Simulation summary

compound, symmetry, case, functional, remark, result
CH2CCH adsorbed on Mo(111), -, -, rev-vdW-DF2, -, minimum adsorbate–surface C–Mo distance 2.21 angstrom; longest C-H bond length in the adsorbate 1.14 angstrom; longest intra-adsorbate C-C bond length 1.48 angstrom
(0001) surface of β-Si3N4 with NH2 and NH coverages of 6.0 and 6.0 nm⁻², -, "Si atom (in ClH2Si; bonded to 2 H and Cl, and to N of the surface) of the adsorbed product of the step N-H* + SiH2Cl2 → N-SiH2Cl* + HCl, adsorption density 0.67 nm⁻²", HSE06 ΔSCF on r2SCAN+rVV10 geometries, not checked against measurements; the product may have lower forms, Si 2p3/2 core-electron binding energy shift (ΔCEBE) from Si attached to 2 H and 2 Cl in an isolated SiH2Cl2 molecule -2.92 eV
gas-phase dissociative ionization e⁻ + tBuNHNH2 → (CH3)3CNNH2⁺ + H + 2 e⁻, -, parent molecule: tert-butylhydrazine, PBE0-D3(BJ)//ωB97X-D3(BJ), -, thermochemical threshold at 0 K 9.80 eV
unsupported (001) thin film of β-phase (C2/m) Ga2O3 with a thickness of 6 cation layers, -, "indexed on a 12.2 × 3.0 × 5.8 Å cell, 2×1 cell, with 1 × (3 O replaced by 2 N) on each face per 37 Å² cell", r2SCAN+rVV10, not checked against measurements, "cation layer 1 effective coordination number (layers numbered from the surface, mean of top and bottom) 3.6; cation layer 2 effective coordination number (layers numbered from the surface, mean of top and bottom) 4.8; cation layer 3 effective coordination number (layers numbered from the surface, mean of top and bottom) 4.9"
diffusion of F through the fcc Al lattice, -, -, RPBE, the same calculation in r2SCAN missed its lab check, "energy penalty for substitutional occupancy by F relative to its most stable state there 0.00 eV; relative energy of the substitutional F–vacancy pair on Al sites, referenced to the most stable F state there 0.05 eV; excess energy of F on an interstitial site over the most favorable F configuration there 0.28 eV"
the reaction NH3* + Cl* → NH2* + HCl* on Si-terminated C49-TiSi2(021) (axes a < c < b), -, -, harmonic transition-state theory on RPBE//rev-vdW-DF2, -, "log10 k_fwd (s⁻¹ per site, unit coverages) at 200 °C 5.3; log10 k_fwd (s⁻¹ per site, unit coverages) at 300 °C 6.7; log10 k_fwd (s⁻¹ per site, unit coverages) at 400 °C 7.7; log10(k_rev/s⁻¹) at 300 °C, per site at unit coverages 8.2"
Ti2AlC, P63/mmc, "Ru migration by the vacancy mechanism, on Al's site, paired with a vacancy of Al", RPBE on r2SCAN geometries, not checked against measurements, solute–vacancy binding energy (positive = attractive) 0.30 eV
5-layer stack of MoS2 in AbA BcB CbC BaB AbA stacking, -, "stacking written from the bottom layer up, anion sites capitalized", optB86b-vdW, not checked against measurements, "in-plane lattice parameter a constrained to the monolayer value 3.161 angstrom; interlayer binding energy Eb per interface 25.29 meV/Å²; Δφ (electrostatic potential in vacuum, above minus below) -118.3 mV; 2D electric polarization along the upward surface normal -1.047 pC/m"